Simulation summary

crystal	space group	theory	total energy with respect to the Pmc21 structure [meV/atom]
ordered Ga0.5Al0.5N	P3m1	MACE-MPA-0 (machine-learned potential)	6.08